First-principles data

compound & system & method & remark & result \\
\hline
Cl adatom on a bare IrO₂(110) slab & coverage of 0.83 nm⁻² & RPBE & the thin slab distorts & shortest Cl_ads–Ir_surf bond distance 2.29 Å \\
adsorbed CH₃Cl on Al/Ir-terminated IrAl(110) & - & rev-vdW-DF2 & - & smallest bond length between Cl of the adsorbate and Ir of the surface 2.56 Å; d_max(C-H) within the adsorbate 1.10 Å; C–Cl bond distance in the adsorbate 1.81 Å \\
adsorbed Cl atom on the bare (111) surface of iridium & coverage of 0.98 nm⁻² & r2SCAN+rVV10 & - & shortest Cl_ads–Ir_surf bond distance 2.47 Å \\